First-principles data

Formula & Symmetry & Method & Result \\
\hline
AgCd$_{3}$Pt$_{6}$ & Pm & PBEsol & mean distance from Ag to its 12 nearest neighbours 2.835 Å; mean distance from Cd to its 12 nearest neighbours 2.832 Å \\
Ti4CuAgAl6 & C2/m & r2SCAN & mean distance from Ag to its 12 nearest neighbours 2.808 Å; mean distance from Cu to its 12 nearest neighbours 2.789 Å \\
Ag4AuSn & C2 & r2SCAN & mean distance from Ag to its 12 nearest neighbours 2.956 Å \\
Au$_{5}$Ag$_{3}$ & Amm2 & r2SCAN & mean distance from Ag to its 12 nearest neighbours 2.911 Å \\